Calculated properties

[GGA-PBEsol] w-GaN:Sc with Sc at 16.7% of cation sites, (0001) film, +3% biaxial strain, one Ga₄₀Sc₈N₄₈ SQS (remark: not checked against measurements): static relative permittivity εr normal to c at constant strain = 11.64, ε33^S (static) = 13.76
[r2SCAN meta-GGA] wurtzite GaN with B on 8.33% of the cation sites, (0001) film at +1% biaxial strain, one quasi-random Ga44B4N48 cell (remark: not checked against measurements): static relative permittivity εr normal to c at constant strain = 10.18, ε33^S (static) = 11.07